Calculated properties

According to rev-vdW-DF2, Tl3BiO3 in R3m has a magnetization M of 0.00 Bohr magnetons per atom.
At the HSE level, CsScIBr3 in P21/c shows a magnetization M of 0.00 Bohr magnetons per atom.
According to r²SCAN+D4, Pt2Al3O6H in P-3m1 has a magnetization M of 0.00 Bohr magnetons per atom.
According to r²SCAN, Pb2Pt2O7 in Fd-3m has a magnetization M of 0.06 Bohr magnetons per atom.
According to r²SCAN+rVV10, ZnBe2Se3 in I-4m2 has a magnetization M of 0.00 Bohr magnetons per atom.
At the r²SCAN level, TiAu4 in I4/m shows a magnetization M of 0.00 Bohr magnetons per atom.
According to r²SCAN, La2SnO2S2 in R-3m has a magnetization M of 0.00 Bohr magnetons per atom.
According to r²SCAN, Re6RuPt in P-6m2 has a magnetization M of 0.00 Bohr magnetons per atom.
According to r²SCAN+rVV10, ScNbTe3 in P3m1 has a magnetization M of 0.00 Bohr magnetons per atom.
At the r²SCAN level, Ba4Pt5Cd in C2/m shows a magnetization M of 0.00 Bohr magnetons per atom.
At the vdW-DF-cx level, RhSCl in P-3m1 shows a magnetization M of 0.00 Bohr magnetons per atom.
At the r²SCAN+rVV10 level, Os3O8Br2 in I4/mmm shows a magnetization M of 0.00 Bohr magnetons per atom.
At the rev-vdW-DF2 level, NF3 in Pa-3 shows a magnetization M of 0.00 Bohr magnetons per atom.
According to r²SCAN, 2H-LiTaS2 has a magnetization M of 0.00 Bohr magnetons per atom.
According to r²SCAN+rVV10, RbTlSe in R3m has a magnetization M of 0.00 Bohr magnetons per atom.
According to r²SCAN+rVV10, HfGeSi in Fdd2 has a magnetization M of 0.00 Bohr magnetons per atom.
According to r²SCAN+rVV10, K2NaSbSeS3 in Cmc21 has a magnetization M of 0.00 Bohr magnetons per atom.
According to r²SCAN+rVV10, NaLiV2Mo2O12 in P1 has a magnetization M of 0.00 Bohr magnetons per atom.
According to r²SCAN+rVV10, RbTlIn2TeSe3 in C2 has a magnetization M of 0.00 Bohr magnetons per atom.
At the r²SCAN level, Mn3Al4Ge2 in Fdd2 shows a magnetization M of 0.00 Bohr magnetons per atom.
According to r²SCAN+U, Ir2MoO6 in P42/mnm has a magnetization M of 0.00 Bohr magnetons per atom.
According to r²SCAN, Pd7Ga2O10 in C2/m has a magnetization M of 0.00 Bohr magnetons per atom.
According to r²SCAN+rVV10, Zr2Se3S3 in Pm has a magnetization M of 0.00 Bohr magnetons per atom.
At the r²SCAN level, Li2AuTaTe4 in Pma2 shows a magnetization M of 0.00 Bohr magnetons per atom.
At the GGA-PBEsol level, Y9HgTaW5O32 in P2 shows a magnetization M of 0.00 Bohr magnetons per atom.
At the HSE level, Cd4N2Se in I-4 shows a magnetization M of 0.00 Bohr magnetons per atom.
At the r²SCAN level, Au3HfTa3O11 in R-3c shows a magnetization M of 0.00 Bohr magnetons per atom.
At the r²SCAN level, monoclinic NiP2 in C2/c shows a magnetization M of 0.00 Bohr magnetons per atom.
According to r²SCAN, CaAlN in P4/nmm has a magnetization M of 0.00 Bohr magnetons per atom.
According to r²SCAN+rVV10, CsCuO2F4 in C2/m has a magnetization M of 0.00 Bohr magnetons per atom.
According to r²SCAN+rVV10, Sn3As4 in I-42m has a magnetization M of 0.00 Bohr magnetons per atom.
At the r²SCAN level, ZrSn3O8 in Pmn21 shows a magnetization M of 0.00 Bohr magnetons per atom.